DFT results

## monoclinic Ge(TeO3)2 in P21/c
r2SCAN results
energy of formation: -1.34 eV per atom

## rhombohedral Er4C2O in R-3m
r2SCAN+D4 results
energy of formation: -1.40 eV per atom

## tetragonal ThB4 in P4/mbm
r2SCAN results
energy of formation: -0.65 eV per atom
lab value: formation enthalpy = -217.6 kJ/mol (tetragonal, 298 K)

## triclinic C5H4O2N4 in P-1
r2SCAN+rVV10 results
energy of formation: -0.04 eV per atom

## trigonal Ca6N3HI2 in P-3m1
HSE06 results
energy of formation: -1.06 eV per atom

## monoclinic CaRh3 in C2/m
r2SCAN results
energy of formation: -0.28 eV per atom

## Zn2MnO4 in Pbam
r2SCAN results
energy of formation: -1.76 eV per atom

## hexagonal ScCu3Al2 in P63/mmc
r2SCAN results
energy of formation: -0.37 eV per atom

## orthorhombic U2Co3Al9 in Cmcm
r2SCAN results
energy of formation: -0.38 eV per atom

## C15 PrNi2
r2SCAN results
energy of formation: -0.22 eV per atom

## hexagonal Ti2IrAl3 in P63/mmc, without spin polarization
r2SCAN results
energy of formation: -0.69 eV per atom

## rhombohedral BiAsSe3 in R3m
rev-vdW-DF2 results
energy of formation: -0.22 eV per atom

## orthorhombic Y2Zn3 in Cmmm
r2SCAN results
energy of formation: -0.36 eV per atom

## Heusler ScAg2In
r2SCAN results
energy of formation: -0.34 eV per atom

## hexagonal Sc3SiN2 in P63/mmc
r2SCAN+rVV10 results
energy of formation: -1.70 eV per atom

## Sr2PtTe in Fm-3m
r2SCAN results
energy of formation: -1.21 eV per atom